Task: estimate the PBEsol + Boltzmann transport with a constant mean free path result for GaLaPt (Pnma) (geometry optimized at the r²SCAN level, axis convention b < a < c) (remark: not checked against measurements).
Answer: orbital MR (B ⊥ I, Bλ = 100 T nm, three-axis average) 3.3 %, orbital MR (B ⊥ I, Bλ = 1000 T nm, three-axis average) 70 %, longitudinal orbital MR ratio [ρ(B) − ρ(0)]/ρ(0) at Bℓ = 100 T nm, three-axis mean 1.8 % and longitudinal orbital MR ratio [ρ(B) − ρ(0)]/ρ(0) at Bℓ = 1000 T nm, three-axis mean 29 %

Q: What does r2SCAN + Boltzmann transport with a constant mean free path give for Ge3IrSr (I4mm) (structure optimized with r2SCAN) (remark: not checked against measurements)?
A: The orbital MR (B ⊥ I, Bλ = 100 T nm, three-axis average) is 0.74 %, the orbital MR (B ⊥ I, Bλ = 1000 T nm, three-axis average) is 29 %, the longitudinal orbital MR ratio [ρ(B) − ρ(0)]/ρ(0) at Bℓ = 100 T nm, three-axis mean is 0.30 % and the longitudinal orbital MR ratio [ρ(B) − ρ(0)]/ρ(0) at Bℓ = 1000 T nm, three-axis mean is 11 %.

Task: estimate the r2SCAN with spin–orbit coupling + Boltzmann transport with a constant mean free path result for rock-salt YAs (Fm-3m) (r2SCAN structure) (remark: not checked against measurements).
Answer: orbital MR (B ⊥ I, Bλ = 100 T nm, three-axis average) 2.1 %, orbital MR (B ⊥ I, Bλ = 1000 T nm, three-axis average) 120 %, longitudinal orbital MR ratio [ρ(B) − ρ(0)]/ρ(0) at Bℓ = 100 T nm, three-axis mean 0.076 % and longitudinal orbital MR ratio [ρ(B) − ρ(0)]/ρ(0) at Bℓ = 1000 T nm, three-axis mean 1.2 %

Q: What does PBEsol + Boltzmann transport with a constant mean free path give for A15 GaMo3 (structure optimized with r2SCAN) (remark: not checked against measurements)?
A: The orbital MR (B ⊥ I, Bλ = 100 T nm, three-axis average) is 1.6 %, the orbital MR (B ⊥ I, Bλ = 1000 T nm, three-axis average) is 35 %, the longitudinal orbital MR ratio [ρ(B) − ρ(0)]/ρ(0) at Bℓ = 100 T nm, three-axis mean is 0.30 % and the longitudinal orbital MR ratio [ρ(B) − ρ(0)]/ρ(0) at Bℓ = 1000 T nm, three-axis mean is 3.3 %.

Q: What does HSE06 + Boltzmann transport with a constant mean free path give for Hf5P7Pd9 (Amm2) (relaxed using the r2SCAN functional, a the shortest axis and b the longest) (remark: not checked against measurements)?
A: The orbital MR (B ⊥ I, Bλ = 100 T nm, three-axis average) is 2.7 %, the orbital MR (B ⊥ I, Bλ = 1000 T nm, three-axis average) is 73 %, the longitudinal orbital MR ratio [ρ(B) − ρ(0)]/ρ(0) at Bℓ = 100 T nm, three-axis mean is 1.0 % and the longitudinal orbital MR ratio [ρ(B) − ρ(0)]/ρ(0) at Bℓ = 1000 T nm, three-axis mean is 21 %.

Task: estimate the r2SCAN + Boltzmann transport with a constant mean free path result for C4RhSc3 (Immm) (r2SCAN-relaxed structure, a < b < c) (remark: not checked against measurements; the lattice has imaginary phonons at 295 K in one or more functionals).
Answer: orbital MR (B ⊥ I, Bλ = 100 T nm, three-axis average) 0.67 %, orbital MR (B ⊥ I, Bλ = 1000 T nm, three-axis average) 27 %, longitudinal orbital MR ratio [ρ(B) − ρ(0)]/ρ(0) at Bℓ = 100 T nm, three-axis mean 0.17 % and longitudinal orbital MR ratio [ρ(B) − ρ(0)]/ρ(0) at Bℓ = 1000 T nm, three-axis mean 4.2 %

Q: What does LAK + Boltzmann transport with a constant mean free path give for InIrLi2 (F-43m) (structure optimized with r2SCAN) (remark: not checked against measurements)?
A: The orbital MR (B ⊥ I, Bλ = 100 T nm, three-axis average) is 0.55 %, the orbital MR (B ⊥ I, Bλ = 1000 T nm, three-axis average) is 20 %, the longitudinal orbital MR ratio [ρ(B) − ρ(0)]/ρ(0) at Bℓ = 100 T nm, three-axis mean is 0.23 % and the longitudinal orbital MR ratio [ρ(B) − ρ(0)]/ρ(0) at Bℓ = 1000 T nm, three-axis mean is 5.3 %.

Task: estimate the r2SCAN + Boltzmann transport with a constant mean free path result for CaRh2B2 (Fddd) (r2SCAN structure, axes a < b < c) (remark: not checked against measurements).
Answer: orbital MR (B ⊥ I, Bλ = 100 T nm, three-axis average) 2.4 %, orbital MR (B ⊥ I, Bλ = 1000 T nm, three-axis average) 73 %, longitudinal orbital MR ratio [ρ(B) − ρ(0)]/ρ(0) at Bℓ = 100 T nm, three-axis mean 0.75 % and longitudinal orbital MR ratio [ρ(B) − ρ(0)]/ρ(0) at Bℓ = 1000 T nm, three-axis mean 16 %

Q: What does r2SCAN with spin–orbit coupling + Boltzmann transport with a constant mean free path give for H2Na2Pd (I4/mmm) (structure optimized with r2SCAN) (remark: not checked against measurements)?
A: The orbital MR (B ⊥ I, Bλ = 100 T nm, three-axis average) is 2.2 %, the orbital MR (B ⊥ I, Bλ = 1000 T nm, three-axis average) is 100 %, the longitudinal orbital MR ratio [ρ(B) − ρ(0)]/ρ(0) at Bℓ = 100 T nm, three-axis mean is 1.4 % and the longitudinal orbital MR ratio [ρ(B) − ρ(0)]/ρ(0) at Bℓ = 1000 T nm, three-axis mean is 18 %.

Q: What does PBEsol + Boltzmann transport with a constant mean free path give for inverse perovskite CInTi3 (structure optimized with r2SCAN) (remark: not checked against measurements)?
A: The orbital MR (B ⊥ I, Bλ = 100 T nm, three-axis average) is 0.24 %, the orbital MR (B ⊥ I, Bλ = 1000 T nm, three-axis average) is 16 %, the longitudinal orbital MR ratio [ρ(B) − ρ(0)]/ρ(0) at Bℓ = 100 T nm, three-axis mean is 0.021 % and the longitudinal orbital MR ratio [ρ(B) − ρ(0)]/ρ(0) at Bℓ = 1000 T nm, three-axis mean is 0.79 %.

Task: estimate the r2SCAN + Boltzmann transport with a constant mean free path result for cubic Laves phase LaPt2 (structure optimized with r2SCAN) (remark: not checked against measurements).
Answer: orbital MR (B ⊥ I, Bλ = 100 T nm, three-axis average) 1.6 %, orbital MR (B ⊥ I, Bλ = 1000 T nm, three-axis average) 63 %, longitudinal orbital MR ratio [ρ(B) − ρ(0)]/ρ(0) at Bℓ = 100 T nm, three-axis mean 0.61 % and longitudinal orbital MR ratio [ρ(B) − ρ(0)]/ρ(0) at Bℓ = 1000 T nm, three-axis mean 13 %

Task: estimate the LAK + Boltzmann transport with a constant mean free path result for CaZn5 (P6/mmm) (structure optimized with r2SCAN) (remark: not checked against measurements).
Answer: orbital MR (B ⊥ I, Bλ = 100 T nm, three-axis average) 2.6 %, orbital MR (B ⊥ I, Bλ = 1000 T nm, three-axis average) 57 %, longitudinal orbital MR ratio [ρ(B) − ρ(0)]/ρ(0) at Bℓ = 100 T nm, three-axis mean 1.2 % and longitudinal orbital MR ratio [ρ(B) − ρ(0)]/ρ(0) at Bℓ = 1000 T nm, three-axis mean 18 %

Q: What does HSE06 + Boltzmann transport with a constant mean free path give for LuSn2 (Cmcm) (after r2SCAN structural relaxation, unit cell with c < a < b) (remark: not checked against measurements)?
A: The orbital MR (B ⊥ I, Bλ = 100 T nm, three-axis average) is 2.0 %, the orbital MR (B ⊥ I, Bλ = 1000 T nm, three-axis average) is 48 %, the longitudinal orbital MR ratio [ρ(B) − ρ(0)]/ρ(0) at Bℓ = 100 T nm, three-axis mean is 1.1 % and the longitudinal orbital MR ratio [ρ(B) − ρ(0)]/ρ(0) at Bℓ = 1000 T nm, three-axis mean is 23 %.

Task: estimate the PBEsol + Boltzmann transport with a constant mean free path result for Cu2PTi (I41/amd) (structure optimized with r2SCAN) (remark: not checked against measurements).
Answer: orbital MR (B ⊥ I, Bλ = 100 T nm, three-axis average) 4.4 %, orbital MR (B ⊥ I, Bλ = 1000 T nm, three-axis average) 100 %, longitudinal orbital MR ratio [ρ(B) − ρ(0)]/ρ(0) at Bℓ = 100 T nm, three-axis mean 1.3 % and longitudinal orbital MR ratio [ρ(B) − ρ(0)]/ρ(0) at Bℓ = 1000 T nm, three-axis mean 21 %

Task: estimate the r2SCAN with spin–orbit coupling + Boltzmann transport with a constant mean free path result for B2Ir3La (P6/mmm) (structure optimized with r2SCAN) (remark: not checked against measurements).
Answer: orbital MR (B ⊥ I, Bλ = 100 T nm, three-axis average) 1.3 %, orbital MR (B ⊥ I, Bλ = 1000 T nm, three-axis average) 48 %, longitudinal orbital MR ratio [ρ(B) − ρ(0)]/ρ(0) at Bℓ = 100 T nm, three-axis mean 0.50 % and longitudinal orbital MR ratio [ρ(B) − ρ(0)]/ρ(0) at Bℓ = 1000 T nm, three-axis mean 11 %

Q: What does r2SCAN + Boltzmann transport with a constant mean free path give for CaSn (Cmcm) (after r2SCAN structural relaxation, unit cell with c < a < b) (remark: not checked against measurements)?
A: The orbital MR (B ⊥ I, Bλ = 100 T nm, three-axis average) is 0.56 %, the orbital MR (B ⊥ I, Bλ = 1000 T nm, three-axis average) is 24 %, the longitudinal orbital MR ratio [ρ(B) − ρ(0)]/ρ(0) at Bℓ = 100 T nm, three-axis mean is 0.12 % and the longitudinal orbital MR ratio [ρ(B) − ρ(0)]/ρ(0) at Bℓ = 1000 T nm, three-axis mean is 3.7 %.